Computed values

the orthorhombic CdHg<sub>2</sub>SeTe<sub>2</sub> (1 0 0) surface in Cmc2<sub>1</sub> (6.7 Å thick) was studied in r2SCAN+SOC (remark: doubtful: it includes the strain energy of another functional's geometry), where its surface energy γ equals 0.14 J m-2.
Within MACE-MPA-0 (machine-learned potential), the monoclinic As<sub>6</sub>Ca<sub>3</sub>HfSc<sub>2</sub> (0 1 0) surface in C2/m (11.8 Å thick) is found to have a surface energy γ of 0.77 J m-2.
Within r2SCAN, tetragonal Cl<sub>5</sub>Cs<sub>2</sub>Tl in I4mm is found to have a calculated maximum gap around the Fermi energy of 2.643 eV and a calculated electronic gap between occupied and empty levels of 2.643 eV.
Within PBEsol, monoclinic P<sub>3</sub>Sr in C2/m is found to have an E<sub>f</sub> of -0.69 eV atom⁻¹.
Within r2SCAN, neutral Zr on the Ge site in orthorhombic GeSi<sub>3</sub>TiZr in C222<sub>1</sub> (36-atom supercell) is found to have a mean outward NN displacement Δr around the defect of 0.021 angstrom and a largest host-atom relaxation distance of 0.156 angstrom.
Within mTASK, a Ge substitutional on O in rock-salt CaO (substituted fraction x = 1/27) (remark: doubtful) is found to have a calculated maximum gap around the Fermi energy of 2.458 eV. Experimentally, undoped CaO (NaCl type, Fm-3m) has a band gap of 7.0 eV (approximate value).
Lu substituting for Sc in CsScS2 in P63/mmc (1 in 8) was studied in HSE06, where its a-axis lattice constant equals 3.896 angstrom, its c-axis lattice parameter equals 15.86 angstrom, its avg. dopant–NN distance (6 neighbors) equals 2.697 angstrom and its ΔV/V (per-atom volumes) equals 1.042 %.
Within PBEsol, a neutral S-site vacancy (next to 1 Nb and 2 Sn) in a sheet of NbS<sub>6</sub>Sn<sub>2</sub> (27-atom supercell) (remark: doubtful) is found to have a vacuum work function of 5.53 eV.
antifluorite Li<sub>2</sub>Te was studied in GW (G₀W₀@PBE), where its calculated energy gap equals 3.58 eV.
A neutral Se-site vacancy (site 3 of 3) in monoclinic Ga<sub>2</sub>Se<sub>3</sub> in C2/m (30-atom supercell) was studied in HSE06+D3(BJ), where its calculated maximum gap around the Fermi energy equals 2.150 eV and its calculated electronic gap between occupied and empty levels equals 2.150 eV. Measurements on undoped Ga2Se3 (phase not stated) find a band gap of 1.9 eV.
Within HSE06, Zn substituting for Cu in Zr2CuTe4 in I41/amd (1 in 4) (remark: doubtful: the cells may differ in a second way, such as a distortion that only some of them made, so their differences needn't come from the stated change) is found to have an electronic DOS in a window of about ±0.4 eV centered on the Fermi energy of 0.314 states/eV per atom.
Si substituting for Ga in Zr2Pt2GaAl in P-6m2 (1 in 6) was studied in HSE12 (remark: doubtful: it relaxed to a cell whose proportions differ from the given one's by over 8%), where its electronic DOS in a window of about ±0.4 eV centered on the Fermi energy equals 0.363 states/eV per atom.